DFT results

Crystal	Space group	System	Method	Remark	Result
GeSi<sub>7</sub>	P-43m	-3.6% biaxial strain in the (001) plane, other dimensions held	HSE06 hybrid DFT	-	calculated electronic band gap 0.85 eV
HfSi<sub>7</sub>C<sub>8</sub>	P3m1	-	GFN1-xTB (tight binding)	-	volume 11.9 Å³/atom
SnGeSi<sub>2</sub>O<sub>8</sub>	Immm	+4.5% shear strain between [001] and [100]	rigid-ion Morse (force field)	-	E(ε) − E(0) -5.005 meV atom⁻¹; shearing stress 0.239 GPa
CoAg	Fdd2	-	EAM (force field)	-	shear sound speed (polycrystalline) 2.096 km/s; Debye temperature derived from elastic moduli 289.8 K
TiNb<sub>3</sub>Co<sub>4</sub>	P4/mmm	-2% biaxial strain in the (001) plane	PW91	-	electronic density of states near the Fermi level (within about 0.2 eV) 1.032 states/eV per atom; degree of spin polarisation around E<sub>F</sub> 29.08 %; maximum spin magnetic moment on a single atom 1.258 Bohr magnetons
Al<sub>2</sub>CS	R3m	-	GW (G0W0 from PBEsol)	-	calculated electronic band gap 1.78 eV
ScPb2VO6	Amm2	-	PET-MAD-S 1.6 (machine-learned potential)	-	incompressibility 83 GPa
GeSi<sub>2</sub>	Cm	+1.5% uniaxial strain along [001]	DFT (PBE)	-	effective mass of electrons 0.29 mₑ
Nd<sub>2</sub>ZnVO<sub>6</sub>	P4/mmm	-	DFT (PBEsol)	-	formation energy per atom -2.66 eV atom⁻¹
K<sub>2</sub>Se	Fm-3m	on the lattice of K2Te	DFT (PBE)	doubtful	hole conductivity effective mass (directional harmonic mean) 3.350 mₑ
VSnS<sub>3</sub>Se	P3m1	-	DFT (PBE)	-	electronic density of states near the Fermi level (within about 0.2 eV) 0.269 states/eV per atom; degree of spin polarisation around E<sub>F</sub> 87.06 %; maximum spin magnetic moment on a single atom 1.444 Bohr magnetons
TaNbN<sub>2</sub>	P-6m2	P-6m2 order with 25% unlike pairs	PET-MAD-S 1.6 (machine-learned potential)	-	volume 10.8 Å³/atom